RPBE//rev-vdW-DF2 predicts that the reaction SiH3N(CH3)2* → N(CH3)2* + SiH3* on Si-terminated NbSi2(10-12) precovered with 3.9 N(CH3)2 per nm² (1.53 nm² cell) (remark: the layer rearranges into a higher form than its reference, and a lower one may exist; the barrier may be far too high, as the top wasn't joined to the reactant; a lower path, on which other bonds change too, may exist; no saddle, as the path falls straight to the products) has a maximum energy along the proposed reaction path, relative to the gas-phase reactant of 2.66 eV.
PBE0-D3(BJ)/SMD//B3LYP-D4 predicts that the solution-phase reaction HCl + Zn(OH)(SH)(H2O)2 → H2S + ZnCl(OH)(H2O)2 (solvent: water) (1 mol dm⁻³ in pure water, undissociated forms, no explicit solvent) (remark: checked against only a few measurements) has a ΔG of reaction (25 °C) of -54.1 kJ mol⁻¹.